* AgAuSe (#12): DFT (r2SCAN) avg. Bader vol. (Ag) 19.0 Å³, avg. Bader vol. (Au) 23.6 Å³, avg. Bader vol. (Se) 26.6 Å³
* LuAgW2O8 (#12): DFT (r2SCAN) avg. Bader vol. (Ag) 18.4 Å³, avg. Bader vol. (Lu) 11.5 Å³, avg. Bader vol. (W) 9.0 Å³, avg. Bader vol. (O) 12.6 Å³
* Fr2Mg2Po3 (C2/m): r2SCAN+rVV10 avg. Bader vol. (Fr) 47.3 Å³, avg. Bader vol. (Mg) 8.1 Å³, avg. Bader vol. (Po) 63.7 Å³
* Sr8Ga7 (#198): DFT (r2SCAN) avg. Bader vol. (Sr) 24.9 Å³, avg. Bader vol. (Ga) 39.9 Å³
* PtAuZn6 (#166): DFT (r2SCAN) avg. Bader vol. (Pt) 20.9 Å³, avg. Bader vol. (Au) 21.1 Å³, avg. Bader vol. (Zn) 12.3 Å³
* Mg2In4Ga (P1): DFT (r2SCAN) avg. Bader vol. (Mg) 8.6 Å³, avg. Bader vol. (In) 30.2 Å³, avg. Bader vol. (Ga) 23.6 Å³
* HfZr2Sb2 (#127): DFT (r2SCAN) avg. Bader vol. (Hf) 21.1 Å³, avg. Bader vol. (Zr) 16.9 Å³, avg. Bader vol. (Sb) 28.8 Å³
* Sr4Sn4O11 (#1): DFT (r2SCAN) avg. Bader vol. (Sr) 16.5 Å³, avg. Bader vol. (Sn) 12.6 Å³, avg. Bader vol. (O) 13.9 Å³
* IrSe2F (#160): r2SCAN+rVV10 avg. Bader vol. (Ir) 18.4 Å³, avg. Bader vol. (Se) 22.1 Å³, avg. Bader vol. (F) 17.7 Å³
* TaPd2Ag (#123): DFT (r2SCAN) avg. Bader vol. (Ta) 13.9 Å³, avg. Bader vol. (Pd) 17.1 Å³, avg. Bader vol. (Ag) 16.4 Å³
* GdVOSe2 (#12): DFT (r2SCAN) avg. Bader vol. (Gd) 15.7 Å³, avg. Bader vol. (V) 10.1 Å³, avg. Bader vol. (O) 12.4 Å³, avg. Bader vol. (Se) 26.4 Å³
* Ta2Mo2C3 (#12): DFT (r2SCAN) avg. Bader vol. (Ta) 11.9 Å³, avg. Bader vol. (Mo) 14.3 Å³, avg. Bader vol. (C) 10.3 Å³
* ScZrSn2 (#13): DFT (r2SCAN) avg. Bader vol. (Sc) 12.8 Å³, avg. Bader vol. (Zr) 17.8 Å³, avg. Bader vol. (Sn) 31.5 Å³
* FeCu2Zn8 (#12): DFT (r2SCAN) avg. Bader vol. (Fe) 13.0 Å³, avg. Bader vol. (Cu) 13.0 Å³, avg. Bader vol. (Zn) 13.1 Å³
* CsTlPdCl4 (#47): r2SCAN+rVV10 avg. Bader vol. (Cs) 36.1 Å³, avg. Bader vol. (Tl) 30.8 Å³, avg. Bader vol. (Pd) 22.1 Å³, avg. Bader vol. (Cl) 30.1 Å³
* Pd2AsSe3 (#12): DFT (r2SCAN) avg. Bader vol. (Pd) 16.8 Å³, avg. Bader vol. (As) 19.9 Å³, avg. Bader vol. (Se) 21.9 Å³